Calculated properties

Q: What does HSE06 give for interstitial hydrogen in a stack of amorphous HfO2 sandwiched between W(110) electrodes (1.6 Å from the outermost electrode layer at interface 1, areal density 8.8×10¹³ cm⁻²) (remark: one site in one model; only its sign was checked against measurements)?
A: The electron barrier shift (positive for an increase in effective work function) is 0.03 eV.

Q: What does PBEsol give for interstitial oxygen in an a-Al2O3 stack contacted on both sides by TaN(001) electrodes (in the electrode, 2.9 Å from interface 1, 8.0×10¹³ cm⁻²) (remark: one site in one model; the defect moves or rebonds away from this site; includes a wider rearrangement of the stack; another form of the defect shifts it differently; only its sign was checked against measurements)?
A: The electron barrier shift (positive for an increase in effective work function) is 0.28 eV.

Task: estimate the LAK result for interstitial O in a stack of amorphous Ta2O5 between TiN(001) electrodes with 5.2 more O per nm² (1.8 Å from the electrode's outer plane at interface 1, 8.6×10¹³ per cm²) (remark: one site in one model; includes a wider rearrangement of the stack; only its sign was checked against measurements).
Answer: electron barrier shift (positive for an increase in effective work function) 0.11 eV

Q: What does LAK give for interstitial H in a stack of orthorhombic Hf0.5Zr0.5O2 between TiN(111) electrodes with 5.6 more O per nm² (2.2 Å from the electrode's outer plane at interface 2, 6.3×10¹³ per cm²) (remark: one site in one model; the oxide holds a little charge at the Fermi level; only its sign was checked against measurements)?
A: The electron barrier shift (positive for an increase in effective work function) is 0.10 eV.

Task: estimate the LAK result for an N vacancy in a stack of amorphous ZrO2 between TiN(001) electrodes with 5.2 more O per nm² (in the electrode's outer plane at interface 1, at a site bonded to 5 Ti, 8.6×10¹³ per cm²) (remark: one site in one model; the defect moves or rebonds away from this site; includes another atom's leaving its site; includes a wider rearrangement of the stack; only its sign was checked against measurements).
Answer: electron barrier shift (positive for an increase in effective work function) -0.19 eV

Q: What does LAK give for the Si site occupied by Mg in a stack of amorphous SiO2 between two Mo(110) contacts with an extra 1.8 O per nm² (in a-SiO2, 3.2 Å from the outermost atomic plane of the electrode at interface 1, coordinated by 4 O, 8.9×10¹³ cm⁻²) (remark: one site in one model; includes another atom's leaving its site; includes a wider rearrangement of the stack; only its sign was checked against measurements)?
A: The electron barrier shift (positive for an increase in effective work function) is -0.09 eV.

Task: estimate the HSE06 result for a Ta vacancy in a stack of monoclinic HfO2(001) between TaN(001) electrodes (in the electrode's outer plane at interface 1, at a site bonded to 4 N + 1 O, 7.5×10¹³ per cm²) (remark: one site in one model; includes another atom's leaving its site; another form of the defect shifts it differently; includes a wider rearrangement of the stack; only its sign was checked against measurements).
Answer: electron barrier shift (positive for an increase in effective work function) -0.19 eV

Q: What does PBEsol give for an O vacancy in a stack of amorphous Al2O3 between TiN(001) electrodes with 5.2 more O per nm² (1.9 Å from the electrode's outer plane at interface 1, at a site bonded to 2 Al + 1 Ti, 8.6×10¹³ per cm²) (remark: one site in one model; includes a wider rearrangement of the stack; only its sign was checked against measurements)?
A: The electron barrier shift (positive for an increase in effective work function) is -0.59 eV.

Task: estimate the LAK result for a Ru vacancy in a stack of amorphous SiO2 between Ru(0001) electrodes with 1.1 more O per nm² (12-fold Ru-coordinated site in the electrode, 4.2 Å from interface 1, 10.5×10¹³ cm⁻²) (remark: one site in one model; only its sign was checked against measurements).
Answer: electron barrier shift (positive for an increase in effective work function) 0.00 eV

Task: estimate the r2SCAN result for oxygen vacancy in TiN(001)/m-HfO2(010)/TiN(001) stack with 7.5 extra O atoms per nm² (mixed Hf/Ti site (1 Hf, 1 Ti), 1.6 Å from the electrode's outermost plane at interface 1, 9.4×10¹³ cm⁻²) (remark: one site in one model; only metastable here; only its sign was checked against measurements).
Answer: electron barrier shift (positive for an increase in effective work function) -0.21 eV

Q: What does LAK give for substitutional H at the O site in an amorphous SiO2 stack between TaN(001) electrodes with 4.0 extra O/nm² (mixed Si/Ta site (1 Si, 1 Ta), 2.6 Å from the electrode's outermost plane at interface 1, 8.0×10¹³ cm⁻²) (remark: one site in one model; only its sign was checked against measurements)?
A: The electron barrier shift (positive for an increase in effective work function) is -0.23 eV.

Q: What does r2SCAN give for substitutional Ti_Hf in a Mo(110)/m-HfO2(010)/Mo(110) stack with 5.6 excess O atoms per nm² (in m-HfO2, 3.2 Å from the outermost atomic plane of the electrode at interface 1, coordinated by 7 O, 9.4×10¹³ cm⁻²) (remark: one site in one model; only its sign was checked against measurements)?
A: The electron barrier shift (positive for an increase in effective work function) is 0.07 eV.

Task: estimate the LAK result for an interstitial O atom in a stack of orthorhombic Hf0.5Zr0.5O2 sandwiched between W(001) electrodes (in the electrode, 2.9 Å from interface 1, 7.5×10¹³ cm⁻²) (remark: one site in one model; only its sign was checked against measurements).
Answer: electron barrier shift (positive for an increase in effective work function) -0.02 eV

Q: What does PBEsol give for interstitial hydrogen in a stack of amorphous Al2O3 sandwiched between Ru(0001) electrodes (1.1 Å from the outermost electrode layer at interface 1, areal density 10.5×10¹³ cm⁻²) (remark: one site in one model; only its sign was checked against measurements)?
A: The electron barrier shift (positive for an increase in effective work function) is 0.00 eV.

Task: estimate the LAK result for interstitial hydrogen in a stack of amorphous Al2O3 sandwiched between Pt(111) electrodes (1.1 Å from the outermost electrode layer at interface 1, areal density 9.9×10¹³ cm⁻²) (remark: one site in one model; run without spin; only its sign was checked against measurements).
Answer: electron barrier shift (positive for an increase in effective work function) -0.01 eV

Q: What does r2SCAN give for Si_Hf in the Ti3AlC(001)–m-HfO2(001)–Ti3AlC(001) capacitor stack (z = 2.9 Å from the electrode's outer plane, interface 1, 6 O coordination, 7.5×10¹³ cm⁻²) (remark: one site in one model; another form of the defect shifts it differently; only its sign was checked against measurements)?
A: The electron barrier shift (positive for an increase in effective work function) is 0.05 eV.

Task: estimate the HSE06 result for a V_N in an a-SiO2 stack with TiN(001) electrodes on both sides and 1.7 excess O/nm² (electrode surface layer at interface 1, local coordination 5×Ti, areal concentration 8.6×10¹³ cm⁻²) (remark: one site in one model; only its sign was checked against measurements).
Answer: electron barrier shift (positive for an increase in effective work function) -0.02 eV

Q: What does r2SCAN give for interstitial nitrogen in a stack of amorphous HfO2 sandwiched between Ru(0001) electrodes (1.0 Å from the outermost electrode layer at interface 1, areal density 10.5×10¹³ cm⁻²) (remark: one site in one model; only its sign was checked against measurements)?
A: The electron barrier shift (positive for an increase in effective work function) is 0.05 eV.

Q: What does LAK give for Al on Mo's site in a stack of amorphous Al2O3 between Mo(110) electrodes (electrode plane in contact with the oxide, interface 1, first shell of 3 Al + 10 Mo, defect coverage 8.9×10¹³ cm⁻²) (remark: one site in one model; only its sign was checked against measurements)?
A: The electron barrier shift (positive for an increase in effective work function) is -0.22 eV.

Task: estimate the PBEsol result for interstitial O in a stack of amorphous SiO2 between W(110) electrodes with 1.8 more O per nm² (1.2 Å from the electrode's outer plane at interface 1, 8.8×10¹³ per cm²) (remark: one site in one model; only its sign was checked against measurements).
Answer: electron barrier shift (positive for an increase in effective work function) 0.07 eV

Task: estimate the LAK result for interstitial oxygen in a stack of amorphous Al2O3 sandwiched between W(110) electrodes (in the electrode, 3.5 Å from interface 1, 8.8×10¹³ cm⁻²) (remark: one site in one model; only its sign was checked against measurements).
Answer: electron barrier shift (positive for an increase in effective work function) -0.02 eV